{"compound": "the gas-phase reaction SiH3(SH) → SiH2 + H2S", "method": "ωB97M(2)//PBE0-D3(BJ)", "remark": "not checked against measurements; the saddle lies below the separated products", "ΔH‡_298K for a single step [kJ mol⁻¹]": 269.5}
{"compound": "the gas-phase ligand exchange WOCl4 + Al(C2H5)3 → WO(C2H5)Cl3 + Al(C2H5)2Cl", "method": "ωB97M-V//ωB97X-D3(BJ)", "remark": "not checked against measurements", "singlet TS enthalpy relative to isolated reactants (T = 298 K) [kJ mol⁻¹]": -26.2}
{"compound": "homogeneous gas-phase protolytic reaction between AlH(CH₃)₂ and N₂H₄ producing Al(NH₂NH)(CH₃)₂ and H₂", "method": "r2SCAN-D4//ωB97X-D3(BJ)", "remark": "the same calculation in ωB97M-V missed its lab check on activation energies", "singlet TS enthalpy relative to isolated reactants (T = 298 K) [kJ mol⁻¹]": -22.6}
{"compound": "gas-phase reaction Mo(N(CH3)2)4 → Mo(CH3NCH2)(N(CH3)2)2 + HN(CH3)2", "method": "rev-vdW-DF2//PBE0-D3(BJ)", "remark": "the same calculation in ωB97M-V missed its lab check on main-group barriers; the saddle lies below the separated products; the products need a change of spin", "activation enthalpy ΔH‡ at 298 K, one step [kJ mol⁻¹]": 154.4}
{"compound": "gas-phase reaction AlMe2(nBu) → AlHMe2 + C4H8", "system": "C4H8: 1-butene", "method": "CCSD(T)//PBE0-D3(BJ)", "remark": "the same calculation in ωB97M-V missed its lab check", "ΔH‡_298K for a single step [kJ mol⁻¹]": 121.3}
{"compound": "bimolecular gas-phase addition step HI + WOCl₄ → W(OH)Cl₄I", "method": "PBE0-D3(BJ)//ωB97X-D3(BJ)", "remark": "not checked against measurements", "singlet TS enthalpy relative to isolated reactants (T = 298 K) [kJ mol⁻¹]": 81.9}
{"compound": "the gas-phase reaction Al(CH3CH(CH2)CH3)2(dmap) → AlH(CH3CH(CH2)CH3)(dmap) + CH3C(CH2)CH3", "system": "dmap: 1-dimethylamino-2-propoxide", "method": "ωB97M(2)//PBE0-D3(BJ)", "remark": "the same calculation in ωB97M-V missed its lab check on main-group barriers", "activation enthalpy ΔH‡ at 298 K, one step [kJ mol⁻¹]": 176.1}
{"compound": "the gas-phase reaction TiCl3(NHEt) → TiHCl3 + HN=CHMe", "method": "r2SCAN-D4//PBE0-D3(BJ)", "remark": "not checked against measurements; the saddle lies below the separated products", "ΔH‡_298K for a single step [kJ mol⁻¹]": 185.1}
{"compound": "the gas-phase reaction Pt(acac)2 → Pt(acac)(CH3) + CH3C(O)CHCO", "system": "acac: acetylacetonate", "method": "ωB97M(2)//PBE0-D3(BJ)", "remark": "the same calculation in ωB97M-V missed its lab check on main-group barriers; the saddle lies below the separated products; a bond opens before this saddle, over an unknown barrier", "activation enthalpy ΔH‡ at 298 K, one step [kJ mol⁻¹]": 186.7}
{"compound": "the gas-phase reaction Si(CH3)3(OCH3) + SiF(OH)(OSiH3)2 → Si(CH3)3(OSiF(OSiH3)2) + CH3OH", "system": "second reactant: a molecular model of a silanol beside a fluoride; surface modeled: silica", "method": "ωB97M-V//ωB97X-D3(BJ)", "remark": "not checked against measurements", "singlet TS enthalpy relative to isolated reactants (T = 298 K) [kJ mol⁻¹]": 85.0}
{"compound": "the gas-phase reaction InMe2(NHiPr) → InMe2(NH2) + propene", "method": "r2SCAN-D4//PBE0-D3(BJ)", "remark": "not checked against measurements", "ΔH‡_298K for a single step [kJ mol⁻¹]": 251.7}
{"compound": "gas-phase reaction Rh(iPr-amd)3 + H2 → RhH(iPr-amd)2 + HiPr-amd", "system": "iPr-amd: N,N'-diisopropylacetamidinato", "method": "PBE0-D3(BJ)", "remark": "not checked against measurements; oxidative addition wasn't searched", "Δ‡H (one step, 298 K, from separated reactants) [kJ mol⁻¹]": 122.4, "ΔS‡ (298 K, 1 bar), one step, relative to separated reactants [J/(mol K)]": -123}
{"compound": "gas-phase reaction AlMe2(NEtMe) → AlHMe2 + MeN=CHMe", "method": "ωB97M-V//PBE0-D3(BJ)", "remark": "not checked against measurements; the saddle lies below the separated products", "ΔH‡_298K for a single step [kJ mol⁻¹]": 145.8, "one-step Gibbs energy of the transition state relative to the reactants at 298 K and 1 bar [kJ mol⁻¹]": 150, "one-step Gibbs energy of the transition state relative to the reactants at 500 K and 1 bar [kJ mol⁻¹]": 151, "one-step Gibbs energy of the transition state relative to the reactants at 700 K and 1 bar [kJ mol⁻¹]": 152}
{"compound": "gas-phase silylation Cu(hfac)(vtms) + SiH4 → Cu(SiH3)(vtms) + Hhfac", "system": "Hhfac: hexafluoroacetylacetone (enol), hfac: hexafluoroacetylacetonate, vtms: vinyltrimethylsilane, SiC5H12", "method": "r2SCAN-D4//ωB97X-D3(BJ)", "remark": "not checked against measurements; the saddle lies below the separated products", "singlet TS enthalpy relative to isolated reactants (T = 298 K) [kJ mol⁻¹]": 117.2}
{"compound": "gas-phase reaction Sn(tBu)(NMe2)3 → SnH(tBu)(NMe2)2 + MeN=CH2", "method": "ωB97M-V//PBE0-D3(BJ)", "remark": "not checked against measurements", "ΔH‡_298K for a single step [kJ mol⁻¹]": 231.7, "one-step Gibbs energy of the transition state relative to the reactants at 298 K and 1 bar [kJ mol⁻¹]": 235, "one-step Gibbs energy of the transition state relative to the reactants at 500 K and 1 bar [kJ mol⁻¹]": 235, "one-step Gibbs energy of the transition state relative to the reactants at 700 K and 1 bar [kJ mol⁻¹]": 235}
{"compound": "the gas-phase reaction Hf(NiPr2)4 → Hf(NHiPr)(NiPr2)3 + propene", "method": "ωB97M(2)//PBE0-D3(BJ)", "remark": "not checked against measurements", "ΔH‡_298K for a single step [kJ mol⁻¹]": 274.7}
{"compound": "gas-phase reaction Ta(NMe2)5 + HF → TaF(NMe2)4 + HNMe2", "method": "r2SCAN-D4//PBE0-D3(BJ)", "remark": "not checked against measurements; the reactants first form a complex; the barrier from the reactants' complex may be much higher", "Δ‡H (one step, 298 K, from separated reactants) [kJ mol⁻¹]": -49.4}
{"compound": "gas-phase reaction Al(CH3)3 + SiF(OH)(OSiH3)2 → Al(OSiF(OSiH3)2)(CH3)2 + CH4", "system": "second reactant: a molecular model of a silanol beside a fluoride; surface modeled: silica", "method": "ωB97M-V//ωB97X-D3(BJ)", "remark": "not checked against measurements", "singlet TS enthalpy relative to isolated reactants (T = 298 K) [kJ mol⁻¹]": -28.4}
{"compound": "gas-phase reaction IrCp(chd) + H2 → IrH(chd) + CpH", "system": "chd: 1,3-cyclohexadiene", "method": "ωB97M-V//PBE0-D3(BJ)", "remark": "not checked against measurements; the saddle lies below the separated products; oxidative addition wasn't searched", "Δ‡H (one step, 298 K, from separated reactants) [kJ mol⁻¹]": 159.9, "GTS − ΣG(separated reactants) at 298 K and 1 bar, one step [kJ mol⁻¹]": 191, "GTS − ΣG(separated reactants) at 500 K and 1 bar, one step [kJ mol⁻¹]": 214, "GTS − ΣG(separated reactants) at 700 K and 1 bar, one step [kJ mol⁻¹]": 237}
{"compound": "gas-phase reaction Al(CH3)3 + cyclo[OSiH2OSiH2] → Al(OSiH2OSiH2CH3)(CH3)2", "system": "second reactant: a molecular model of a siloxane ring of two Si; surface modeled: silica", "method": "PBE0-D3(BJ)//ωB97X-D3(BJ)", "remark": "not checked against measurements", "singlet TS enthalpy relative to isolated reactants (T = 298 K) [kJ mol⁻¹]": -64.3}
{"compound": "gas-phase reaction Sc(OtBu)3 + H2O → Sc(OH)(OtBu)2 + tBuOH", "method": "ωB97M-V//PBE0-D3(BJ)", "remark": "not checked against measurements; the saddle lies below the separated products; the reactants first form a complex; the barrier from the reactants' complex may be much higher", "Δ‡H (one step, 298 K, from separated reactants) [kJ mol⁻¹]": -75.7, "GTS − ΣG(separated reactants) at 298 K and 1 bar, one step [kJ mol⁻¹]": -20, "GTS − ΣG(separated reactants) at 500 K and 1 bar, one step [kJ mol⁻¹]": 18, "GTS − ΣG(separated reactants) at 700 K and 1 bar, one step [kJ mol⁻¹]": 55}
{"compound": "gas-phase reaction GaH2Et → GaH3 + C2H4", "method": "r2SCAN-D4//PBE0-D3(BJ)", "remark": "the same calculation in ωB97M-V missed its lab check; the saddle lies below the separated products", "ΔH‡_298K for a single step [kJ mol⁻¹]": 116.6}
{"compound": "gas-phase protolysis RhCp(CO)2 + HCOOH → Rh(HCOO)(CO)2 + CpH", "method": "ωB97M-V//ωB97X-D3(BJ)", "remark": "this method missed its lab check on activation energies; part of the path wasn't followed, so the barrier may be higher", "singlet TS enthalpy relative to isolated reactants (T = 298 K) [kJ mol⁻¹]": 94.8}
{"compound": "gas-phase reaction CoCp(CO) + HOSiH2OSiH2OH → CoH(OSiH2OSiH2OH)Cp(CO)", "system": "second reactant: a molecular model of a pair of neighbouring silanols; surface modeled: silica", "method": "ωB97M-V//ωB97X-D3(BJ)", "remark": "not checked against measurements; a proton relay through the neighboring OH wasn't searched, and can be far lower", "singlet TS enthalpy relative to isolated reactants (T = 298 K) [kJ mol⁻¹]": 80.4}